1. near-interface Ga dangling bond backed by three N, SiO2 on the polar faces of Al0.25Ga0.75N, 0.6 Å into the Al0.25Ga0.75N from interface 1, the metal face, (0001), of Al0.25Ga0.75N against SiO2, total charge 0, reaction: Ga• + H2O → Ga-OH + H: LC-ωPBE (remark: one path at one site in one model; the released atom ends up bonded, not free; an end point may not be fully relaxed; may include a change elsewhere in the stack; the reactants have a lower arrangement; not checked against measurements) ΔEIS vs. DB⁰ + H2O(g) -1.48 eV